First-principles data

Task: estimate the r²SCAN with semicore states result for an In atom (bonded to 5 O at 2.09 to 2.35 Å) in non-crystalline In–Ga–Zn oxide with [In]:[Ga]:[Zn] = 4:2:3 (defect-free, quenched sample 2) (remark: such values missed their lab check, which had only other elements; a learned potential made the glass).
Answer: QCC C_Q for In-115 -191 MHz

Q: What does DFT-r2SCAN give for an In atom (bonded to 5 O; to 6 O without the defect; 2.54 Å from the defect) at an O vacancy holding one H (charge +1; as H on metal; the missing O was bonded to 3 In and 1 Ga; nearest metals Ga at 1.9 Å, In at 2.2 Å, In at 2.5 Å, In at 2.8 Å and In at 3.2 Å) in a-InGaO (In:Ga = 1:1) (remark: such values missed their lab check, which had only other elements; a learned potential made the glass)?
A: The QCC C_Q for In-115 is -138 MHz and the asymmetry parameter of the nuclear quadrupole interaction is 0.15.

Q: What does LAK on r²SCAN geometries give for an In atom (bonded to 5 O at 2.05 to 2.15 Å) in non-crystalline In–Ga–Zn oxide with [In]:[Ga]:[Zn] = 1:1:4 (defect-free, quenched sample 1) (remark: such values missed their lab check, which had only other elements; a learned potential made the glass)?
A: The QCC C_Q for In-115 is 206 MHz.

Task: estimate the DFT-r2SCAN result for an In atom (bonded to 6 O; 3.96 Å from the defect) at an O vacancy (charge 0; the missing O was bonded to 2 In and 1 Ga; nearest metals Ga at 1.8 Å, In at 1.8 Å, In at 2.7 Å, Ga at 2.9 Å and Zn at 3.3 Å) in low-density a-InGaZnO<sub>4</sub> (ρ = 5.53 g/cm³) (remark: such values missed their lab check, which had only other elements; a learned potential made the glass).
Answer: QCC C_Q for In-115 150 MHz and asymmetry parameter of the nuclear quadrupole interaction 0.67

Q: What does LAK on r²SCAN geometries give for an In atom (bonded to 5 O; to 6 O without the defect; 3.81 Å from the defect) at interstitial H (charge -1; as H on metal; nearest metals Zn at 1.7 Å, In at 1.9 Å, Zn at 2.7 Å, Ga at 2.9 Å and Zn at 3.4 Å) in non-crystalline In–Ga–Zn oxide with [In]:[Ga]:[Zn] = 1:1:2 (remark: such values missed their lab check, which had only other elements; a learned potential made the glass; usually not the lowest form at this charge; includes a lasting rearrangement of the glass)?
A: The QCC C_Q for In-115 is -308 MHz.

Q: What does HSE06 on r²SCAN geometries give for an In atom (bonded to 6 O at 2.14 to 2.29 Å) in a-InZnO (In:Zn = 5:1) (defect-free, quenched sample 1) (remark: such values missed their lab check, which had only other elements; a learned potential made the glass)?
A: The QCC C_Q for In-115 is 223 MHz.

Q: What does DFT-r2SCAN give for an In atom (bonded to 6 O; 2.83 Å from the defect) at interstitial H (charge -1; as a hydroxyl; nearest metals In at 2.6 Å, In at 2.7 Å, In at 2.7 Å, In at 2.8 Å and In at 2.9 Å) in non-crystalline In–Ga–Zn oxide with [In]:[Ga]:[Zn] = 10:1:1 (remark: such values missed their lab check, which had only other elements; a learned potential made the glass; it may ionize in a larger cell; metals trap two of the electrons, and in HSE06 such forms are almost never as stable as charge +1)?
A: The QCC C_Q for In-115 is -192 MHz and the asymmetry parameter of the nuclear quadrupole interaction is 0.27.

Task: estimate the DFT-r2SCAN result for an In atom (bonded to 5 O; 3.78 Å from the defect) at an O vacancy (charge +2; the missing O was bonded to 3 In and 1 Ga; nearest metals Ga at 2.1 Å, In at 2.5 Å, In at 2.5 Å, In at 2.6 Å and Zn at 2.8 Å) in non-crystalline In–Ga–Zn oxide with [In]:[Ga]:[Zn] = 4:1:1 (remark: such values missed their lab check, which had only other elements; a learned potential made the glass).
Answer: QCC C_Q for In-115 -101 MHz and asymmetry parameter of the nuclear quadrupole interaction 0.28

Q: What does DFT-r2SCAN give for an In atom (bonded to 5 O; 2.83 Å from the defect) at an O vacancy (charge +2; the missing O was bonded to 4 In; nearest metals In at 2.5 Å, In at 2.6 Å, In at 2.6 Å, In at 2.8 Å and In at 3.3 Å) in In<sub>2</sub>O<sub>3</sub> with an amorphous structure (remark: such values missed their lab check, which had only other elements; a learned potential made the glass)?
A: The QCC C_Q for In-115 is -242 MHz and the asymmetry parameter of the nuclear quadrupole interaction is 0.86.

Q: What does HSE06 on r²SCAN geometries give for an In atom (bonded to 6 O; to 5 O without the defect; 2.45 Å from the defect) at interstitial H (charge -1; as a hydroxyl; nearest metals Ga at 2.4 Å, In at 2.4 Å, In at 2.7 Å, Ga at 2.9 Å and In at 2.9 Å) in non-crystalline In–Ga–Zn oxide with [In]:[Ga]:[Zn] = 5:1:3 (remark: such values missed their lab check, which had only other elements; a learned potential made the glass; the structure isn't a minimum in HSE06; metals trap two of the electrons, and in HSE06 such forms are almost never as stable as charge +1; includes a lasting rearrangement of the glass)?
A: The QCC C_Q for In-115 is -134 MHz.

Q: What does LAK on r²SCAN geometries give for an In atom (bonded to 5 O; 3.78 Å from the defect) at an O vacancy holding one H (charge +1; as H on metal; the missing O was bonded to 1 In, 1 Ga and 1 Zn; nearest metals Ga at 1.8 Å, In at 2.3 Å, Zn at 2.6 Å, Ga at 3.3 Å and Zn at 3.5 Å) in non-crystalline In–Ga–Zn oxide with [In]:[Ga]:[Zn] = 2:1:1 (remark: such values missed their lab check, which had only other elements; a learned potential made the glass)?
A: The QCC C_Q for In-115 is 184 MHz.

Q: What does DFT-r2SCAN give for an In atom (bonded to 6 O; 3.56 Å from the defect) at interstitial H (charge -1; as H on metal; nearest metals Ga at 1.6 Å, Ga at 2.1 Å, Zn at 2.9 Å, Ga at 3.2 Å and Ga at 3.2 Å) in amorphous In-Ga-Zn oxide (In:Ga:Zn = 2:1:2) (remark: such values missed their lab check, which had only other elements; a learned potential made the glass; usually not the lowest form at this charge; the sign means little, as η is near 1)?
A: The QCC C_Q for In-115 is 201 MHz and the asymmetry parameter of the nuclear quadrupole interaction is 0.91.

Task: estimate the HSE06 on r²SCAN geometries result for an In atom (bonded to 6 O; 3.39 Å from the defect) at an O vacancy (charge 0; the missing O was bonded to 1 In and 2 Ga; nearest metals Ga at 1.6 Å, In at 1.7 Å, Ga at 2.4 Å, Zn at 2.6 Å and In at 3.4 Å) in non-crystalline In–Ga–Zn oxide with [In]:[Ga]:[Zn] = 3:1:1 (remark: such values missed their lab check, which had only other elements; a learned potential made the glass).
Answer: QCC C_Q for In-115 177 MHz

Task: estimate the LAK on r²SCAN geometries result for an In atom (bonded to 5 O; 2.59 Å from the defect) at interstitial H (charge +1; as a hydroxyl; nearest metals In at 2.6 Å, In at 2.6 Å, Ga at 2.8 Å, In at 2.8 Å and In at 3.2 Å) in a-InGaO (In:Ga = 3:1) (remark: such values missed their lab check, which had only other elements; a learned potential made the glass; includes a lasting rearrangement of the glass).
Answer: QCC C_Q for In-115 -113 MHz

Q: What does LAK on r²SCAN geometries give for an In atom (bonded to 6 O; 3.49 Å from the defect) at an O vacancy holding two H (charge 0; as two H on metals; the missing O was bonded to 4 In; nearest metals In at 2.1 Å, In at 2.2 Å, In at 2.6 Å, In at 2.6 Å and In at 3.5 Å) in a-InGaO (In:Ga = 2:1) (remark: such values missed their lab check, which had only other elements; a learned potential made the glass)?
A: The QCC C_Q for In-115 is -86 MHz.

Task: estimate the LAK on r²SCAN geometries result for an In atom (bonded to 6 O; 2.60 Å from the defect) at an O vacancy (charge +2; the missing O was bonded to 3 In and 1 Zn; nearest metals Zn at 1.9 Å, In at 2.3 Å, In at 2.6 Å, In at 2.7 Å and In at 3.2 Å) in a-InZnO (In:Zn = 2:1) (remark: such values missed their lab check, which had only other elements; a learned potential made the glass).
Answer: QCC C_Q for In-115 -277 MHz